Simulation summary

compound & space group & system & method & remark & result \\
\hline
Zr5ZnSn3 & P63/mcm & r2SCAN structure & LAK & - & average carrier speed at the Fermi level 3.39 ×10⁵ m/s \\
β-Si$_3$N$_4$(0001) covered with NH$_2$ (6.0 nm⁻²) and NH (6.0 nm⁻²) & - & band of the rock of CH3 bonded to N (the 3rd highest in wavenumber of 3 such; 4 modes per cell) at the reacting site after the step N-H* + SiMe2(NMe2)2 → N-SiMe(NMe2)2* + CH4, 1.5 nm² surface cell & PBEsol & such values missed their lab check in r2SCAN+rVV10; the product may have lower forms & intensity-weighted harmonic frequency ΣI_iω_i/ΣI_i 1049 cm-1 \\
a-Al$_2$O$_3$ with a surface OH coverage of 7.2 per nm² & - & tetrakis(dimethylamido)molybdenum adsorbed on a full inhibitor layer of (dimethylamino)trimethylsilane (bound by SiMe3(NMe2) + H* → SiC3H9* + C2H7N; 2.7 per nm²), 1.11 nm² supercell, gas pressure 10 Pa & transition-state theory on r²SCAN+rVV10 & not checked against measurements; one patch of a glass that a learned potential made; the slab has a lower form; with estimated vibrations & log10 θ$_{eq}$ of the intact molecule at 250 °C, neglecting reactions -9.3 \\
pristine Ru(0001) & - & Ta atom (bonded to 5 F, and to Ru of the surface) of intact adsorbed TaF5, adsorbate coverage of 0.99 per nm² & RPBE ΔSCF on r²SCAN+rVV10 geometries & its lab check passed, but had no case like this; its calibration, in a metal, may not carry over; less sure for a transition metal in a compound & Ta 4f7/2 binding energy (referenced to the Fermi level, calibrated to one measured line) 25.47 eV \\
the gas-phase dissociative electron attachment e⁻ + CuCp(OH2) → CuCp⁻ + H2O & - & - & ωB97M-V//ωB97X-D3(BJ) & not checked against measurements; a structure keeps a stray imaginary mode & 0 K thermochemical limit for the reaction 0.11 eV \\
single gas-phase pair of neutral Li and I atoms & - & unrestricted formalism, lowest electronic state obtained & scalar-relativistic Hartree-Fock & unlike r2SCAN's & net number of unpaired electrons at 0.15 Å 2 \\
hydroxylated monoclinic HfO$_2$ ($\bar{1}$11) facet with 2.3 terminal OH and 2.3 μ-OH groups per nm² & - & O atom (bonded to C) of intact adsorbed tricarbonyl(1,3-cyclohexadiene)ruthenium, adsorbate coverage of 0.76 per nm² & r²SCAN ΔSCF on r²SCAN+rVV10 geometries & its lab check passed, but had no case like this & O 1s core-electron binding energy (CEBE) from the adsorbate-free substrate's vacuum level on a scale anchored to one measured line 539.10 eV; O 1s binding energy shift relative to the substrate peak 3.89 eV; O 1s core-level shift excluding final-state screening, relative to the same line of the substrate 3.00 eV; core-hole screening contribution to the O 1s BE shift relative to the substrate signal 0.89 eV \\
AlN(0001) with θ(NH$_2$) = 0.75 and θ(NH$_3$) = 0.25 per top-layer Al atom & - & (2,4-dimethylpentadienyl)(ethylcyclopentadienyl)ruthenium adsorbed, surface cell area 1.00 nm² & transition-state theory on rev-vdW-DF2//r²SCAN+rVV10 & not checked against measurements; crowded by its periodic images; the polar slab has an unscreened field & activation energy for molecular desorption from the Arrhenius equation at 250 °C 0.58 eV; log10 of the molecular desorption rate constant in s⁻¹ at 150 °C 10.8; log10 of the molecular desorption rate constant in s⁻¹ at 250 °C 12.1; log10 of the molecular desorption rate constant in s⁻¹ at 350 °C 13.0 \\
Cl-covered Co(0001) (7.1 Cl atoms per nm² on the terrace) & - & etch step *CoCl + *Cl → CoCl2(g) (the Co is an adatom, and takes Cl from the terrace), 0.84 nm² supercell & RPBE//r²SCAN+rVV10 & not checked against measurements & reaction energy to the adsorbed product in its most stable configuration found -0.21 eV \\
single gas-phase pair of neutral Kr and Pt atoms & - & sign convention: + for a positive Pt end, state: lowest found & scalar-relativistic r²SCAN & - & dipole moment with the atoms 0.35 Å apart -2.55 D; dipole moment with the atoms 0.4 Å apart -3.40 D; dipole moment with the atoms 0.45 Å apart -2.04 D; dipole moment with the atoms 0.5 Å apart 1.79 D; dipole moment with the atoms 0.6 Å apart 4.00 D; dipole moment with the atoms 0.7 Å apart 2.38 D \\
cubic GaP & - & F$_\text{i}$, at the lowest point of the migration energy curve & PBEsol & not checked against measurements & isotropic elastic dipole in charge state -1 with the Fermi level at the VBM (positive for lattice expansion) 3.3 eV \\
gas-phase dissociative ionization e⁻ + SnCl2(NEt2) → SnCl(NEt2) + Cl⁺ + 2 e⁻ & - & - & PBE0-D3(BJ)//ωB97X-D3(BJ) & not checked against measurements & 0 K thermochemical limit for the reaction 15.32 eV \\
gas-phase dissociation CuCl(NMe3)⁺ → CuCl + NMe3⁺ & - & - & ωB97M-V//ωB97X-D3(BJ) & not checked against measurements; the double hybrid and the other functionals disagree & dissociation energy at 0 K 1.02 eV \\
bond-switching model of amorphous SiO$_2$ at normal density & - & reaction Si-O + HF → Si-F + H-O of one molecule with one Si-O bond, one bond selected for low E$_{product}$, r = 1.64 Å, θ(Si–O–Si) = 143°, nearest neighbors of attacked Si: 4 O, of leaving O: 2 Si & rev-vdW-DF2 on r²SCAN+rVV10 geometries & barely checked against measurements; the glass is a bond-switching model; probably about 0.2 eV too low, to judge by coupled cluster on molecules & ΔE‡ (relative to the separated gas molecule and glass) 0.66 eV; energy barrier relative to the most stable pre-reaction complex at the bond 0.99 eV \\
OH-covered Cu$_2$O(100) (5.6 bridging OH per nm²), a model for native Cu oxide & - & reaction O-H* + Ru(EtCp)(NC4H4) → O-Ru(EtCp)* + pyrrole (Ru(EtCp)(NC4H4) = (ethylcyclopentadienyl)(pyrrolyl)ruthenium), surface cell area 1.43 nm² & rev-vdW-DF2//r²SCAN+rVV10 & not checked against measurements & E(adsorbed products) − E(separated reactants) 0.14 eV; E(separated products) − E(separated reactants) 0.28 eV; energy cost of desorbing the volatile by-product 0.14 eV \\
low-density amorphous InGaZnO$_4$ (5.24 g/cm³) & - & Zn atom (bonded to 4 O; 2.14 Å from the defect) at an O vacancy (charge +2; the missing O was bonded to 1 In, 1 Ga and 1 Zn; nearest metals In at 1.8 Å, Zn at 2.1 Å, Ga at 2.5 Å, Zn at 2.8 Å and Zn at 3.1 Å) & r2SCAN & such values missed their lab check; a learned potential made the glass; includes a lasting rearrangement of the glass & QCC C_Q for Zn-67 36.6 MHz; EFG asymmetry parameter η 0.45 \\
gaseous LaBr2 & - & name: lanthanum dibromide & r²SCAN-D4//ωB97X-D3(BJ) & - & VIE 6.01 eV \\
wurtzite GaN & P63mc & interstitial Ag, in the lowest form on its migration path & HSE06 & a rival form or path lies close; not checked against measurements & Ω$_{rel}$ for q = +1 with E$_F$ at the valence-band maximum 19.5 Å^3; defect relaxation volume in charge state +1 at E$_F$ = E$_{CBM}$ 25.6 Å^3 \\
hydrogen-terminated germanium (110) with one Ge-H bond per top-layer atom & - & etch step (*Ge)(*GeH)2GeH + HF(g) → (*GeH)2GeHF + *GeH (HF breaking the Ge-Ge back bond), cell area 1.36 nm² & HSE06-D3(BJ)//r²SCAN+rVV10 & r2SCAN+rVV10 missed its lab check on barriers & activation energy from the adsorbed state 1.86 eV; saddle-point energy relative to the separated-reactant asymptote 1.73 eV; back-reaction barrier 1.34 eV \\
Mo/Al(111) (single adatom) & - & - & transition-state theory on r²SCAN+rVV10 & this method missed its lab check on barriers; a lower route may have been missed; functionals disagree on its spin; the prefactor is assumed, and may be tenfold off & exchange frequency per pathway with a surface atom at 25 °C 67 s⁻¹; exchange frequency per pathway with a surface atom at 100 °C 9500 s⁻¹; exchange frequency per pathway with a surface atom at 250 °C 2.7e+06 s⁻¹; exchange frequency per pathway with a surface atom at 400 °C 6.2e+07 s⁻¹ \\
polar orthorhombic (Pca2_1) HfO$_2$, Y on 3.12% of cation sites, Gd on 3.12% of cation sites, compensating O vacancies on 1.56% of O sites & - & fully relaxed, single Hf$_{30}$YGdO$_{63}$ SQS & r²SCAN+rVV10 & not checked against measurements & mean optical dielectric constant 4.68 \\
acid dissociation [Pd(OH)$_5$(H$_2$O)]⁻ ⇌ [Pd(OH)$_6$]²⁻ + H⁺ in aqueous solution & - & - & PBE0-D3(BJ)/SMD//B3LYP-D4 with 12 explicit outer waters & the same calculation in ωB97M-V/SMD missed its lab check; the method's mean absolute error on like measurements is 2.2 log units & −log K$_a$ at 25 °C 6.5 \\
the reaction Ir(Cp)* → Ir(cyclo[CCHCHCHCH])* + H* on Ir(211) & - & - & RPBE//rev-vdW-DF2 & - & barrier height from the adsorbed reactant to the transition state 0.78 eV \\
vapor-phase ligand metathesis of CuCl with AlH$_3$ giving CuH and AlH$_2$Cl & - & - & ωB97X-D3(BJ) & - & entropy change of the reaction at 298 K and 1 bar 4.7 J/(mol K); change in zero-point energy on reaction -1.5 kJ mol⁻¹ \\